DFT results

Compound, Symmetry, System, measured, Method, Remark, Result
SnMg3O4, "Cm, #8", -, -, PBEsol, -, calculated density 3.973 g/cc; average distance from each atom to its closest neighbor 2.007 angstrom; lattice parameter a 10.82 angstrom; b 3.501 angstrom; unit cell dimension c 11.38 angstrom; lattice angle β of the conventional cell 97.34 °
wurtzite InN, P63mc, -, "density = 6810 kg/m³ (wurtzite, 300 K), a = 3.548, c = 5.703 Å", PBE, -, calculated density 6.638 g/cc; average distance from each atom to its closest neighbor 2.185 angstrom; lattice parameter a 3.584 angstrom; unit cell dimension c 5.795 angstrom; average distance from the In site to its 4 nearest neighbors 2.188 angstrom
Ni2SeTe, P-3m1, -, -, PBE, -, calculated density 7.914 g/cc; average distance from each atom to its closest neighbor 2.566 angstrom; lattice parameter a 3.877 angstrom; unit cell dimension c 10.45 angstrom; mean first-shell distance ⟨R⟩ for the Ni site 2.591 angstrom
Cd3B2Pb3C2, "P-6m2, #187", -, -, PBE, -, calculated density 8.423 g/cc; average distance from each atom to its closest neighbor 2.421 angstrom; lattice parameter a 3.958 angstrom; unit cell dimension c 14.60 angstrom; mean first-shell distance ⟨R⟩ for the Pb site 2.490 angstrom
Zn2Hg2SnS5, "Imm2, #44", -, -, r2SCAN, -, calculated density 5.648 g/cc; average distance from each atom to its closest neighbor 2.434 angstrom; lattice parameter a 3.976 angstrom; b 22.38 angstrom; unit cell dimension c 5.360 angstrom; average distance from the Sn site to its 4 nearest neighbors 2.749 angstrom
alpha-quartz silicon(IV) oxide, "P3_221, #154", -, "density = 2.65 g/cm³ (β-quartz (low-temperature, trigonal), 298 K), a = 4.91, c = 5.394 Å (quartz)", PBEsol, -, calculated density 2.595 g/cc; average distance from each atom to its closest neighbor 1.621 angstrom; lattice parameter a 4.947 angstrom; unit cell dimension c 5.441 angstrom; min. NN distance for Si 1.621 angstrom
Ga3AlS6, R3, -, -, PBEsol, -, calculated density 4.013 g/cc; average distance from each atom to its closest neighbor 2.378 angstrom; lattice parameter a 6.100 angstrom; unit cell dimension c 16.50 angstrom; average distance from the S site to its 4 nearest neighbors 2.444 angstrom
metallic silver (Ag), "Im-3m, #229", -, "Ag (phase not stated): density = 10.5 g/cm³ (293 K, cubic)", PBE, -, calculated density 9.947 g/cc; average distance from each atom to its closest neighbor 2.860 angstrom; lattice parameter a 3.302 angstrom; average distance from the Ag site to its 8 nearest neighbors 2.860 angstrom
IrCoTi, "Imma, #74", -, -, PBEsol, -, calculated density 12.19 g/cc; average distance from each atom to its closest neighbor 2.518 angstrom; lattice parameter a 4.694 angstrom; b 5.096 angstrom; unit cell dimension c 6.812 angstrom; average distance from the Ti site to its 16 nearest neighbors 2.888 angstrom
NiCoIrSi6, "I4mm, #107", -, -, PBE, -, calculated density 6.346 g/cc; average distance from each atom to its closest neighbor 2.353 angstrom; lattice parameter a 3.866 angstrom; unit cell dimension c 16.75 angstrom; average distance from the Ir site to its 8 nearest neighbors 2.464 angstrom
SnZrCa2O6, "Fm-3m, #225", -, -, r2SCAN, -, calculated density 4.764 g/cc; average distance from each atom to its closest neighbor 2.193 angstrom; lattice parameter a 8.135 angstrom; average distance from the Ca site to its 12 nearest neighbors 2.876 angstrom
Ni2PdIrSi2Ge2, "Pm, #6", -, -, PBEsol, -, calculated density 9.295 g/cc; average distance from each atom to its closest neighbor 2.349 angstrom; lattice parameter a 5.328 angstrom; b 3.457 angstrom; unit cell dimension c 5.989 angstrom; lattice angle β of the conventional cell 90.15 °
In2PdLi, "Fm-3m, #225", -, -, PBE, -, calculated density 7.786 g/cc; average distance from each atom to its closest neighbor 2.875 angstrom; lattice parameter a 6.639 angstrom; average distance from the Pd site to its 8 nearest neighbors 2.875 angstrom
NbAlPbLaO6, "F-43m, #216", -, -, r2SCAN, -, calculated density 7.721 g/cc; average distance from each atom to its closest neighbor 2.088 angstrom; lattice parameter a 7.849 angstrom; average distance from the Nb site to its 6 nearest neighbors 2.024 angstrom
Fe2Pd, "P6_3/mmc, #194", -, -, PBEsol, -, calculated density 9.343 g/cc; average distance from each atom to its closest neighbor 2.462 angstrom; lattice parameter a 4.236 angstrom; unit cell dimension c 4.989 angstrom; mean first-shell distance ⟨R⟩ for the Fe site 2.669 angstrom
SnSSe, P-3m1, -, "a = 3.708 Å (hexagonal, single crystal, first of two samples)", PBE+D3(BJ), -, calculated density 5.526 g/cc; average distance from each atom to its closest neighbor 2.706 angstrom; lattice parameter a 3.725 angstrom; unit cell dimension c 11.49 angstrom; average distance from the Sn site to its 6 nearest neighbors 2.732 angstrom
TaHfC2, "R-3m, #166", -, "Ta0.5Hf0.5C (alloy, rock salt, Fm-3m): density = 13.6 g/cm³ (X-ray diffraction)", PBE, -, calculated density 13.48 g/cc; average distance from each atom to its closest neighbor 2.264 angstrom; lattice parameter a 3.217 angstrom; unit cell dimension c 15.82 angstrom; average distance from the Ta site to its 6 nearest neighbors 2.250 angstrom
3C-gallium monophosphide, -, ε_biax = -1% in the (001) plane, unstrained GaP (F-43m): density = 4.13 g/cm³ (theoretical density), PBE, -, calculated density 4.060 g/cc; average distance from each atom to its closest neighbor 2.374 angstrom; d_min(P–first shell) 2.374 angstrom; longest P bond length in the first coordination shell 2.374 angstrom; out-of-plane strain ε⊥ for the (001) orientation 0.834 %
SnPbAs2, "R3m, #160", -, -, PBE+D3(BJ), -, calculated density 5.856 g/cc; average distance from each atom to its closest neighbor 2.668 angstrom; lattice parameter a 4.176 angstrom; unit cell dimension c 26.80 angstrom; average distance from the Sn site to its 4 nearest neighbors 2.665 angstrom
NiNa2O2, "I4/mmm, #139", -, -, PBEsol, not the ground state, calculated density 3.264 g/cc; average distance from each atom to its closest neighbor 1.960 angstrom; lattice parameter a 3.412 angstrom; unit cell dimension c 11.95 angstrom; average distance from the Na site to its 5 nearest neighbors 2.410 angstrom
Ga2GeSiO7, "Cm, #8", -, -, r2SCAN, -, calculated density 4.830 g/cc; average distance from each atom to its closest neighbor 1.710 angstrom; lattice parameter a 6.460 angstrom; b 8.027 angstrom; unit cell dimension c 4.930 angstrom; lattice angle β of the conventional cell 108.7 °
Co3Pd, "Cmmm, #65", -, -, PBE, -, calculated density 9.659 g/cc; average distance from each atom to its closest neighbor 2.577 angstrom; lattice parameter a 5.162 angstrom; b 7.247 angstrom; unit cell dimension c 2.603 angstrom; average distance from the Pd site to its 12 nearest neighbors 2.582 angstrom
AlPt2Co, "R3m, #160", -, -, PBEsol, -, calculated density 14.53 g/cc; average distance from each atom to its closest neighbor 2.516 angstrom; lattice parameter a 2.741 angstrom; unit cell dimension c 25.10 angstrom; average distance from the Al site to its 12 nearest neighbors 2.627 angstrom
GaPbCu6, "Pmm2, #25", -, -, PBEsol, -, calculated density 10.10 g/cc; average distance from each atom to its closest neighbor 2.545 angstrom; lattice parameter a 4.189 angstrom; b 5.624 angstrom; unit cell dimension c 4.592 angstrom; average distance from the Pb site to its 12 nearest neighbors 2.771 angstrom